DFT results

Task: estimate the r²SCAN result for an extra Ba atom in amorphous Si2N2O (charge 0, mean over cells' lowest sites) (remark: this method missed its lab check; a learned potential made the glass; the guest binds to a flaw of the glass in some cells).
Answer: shortest Ba–X distance (X = any atom) 2.56 angstrom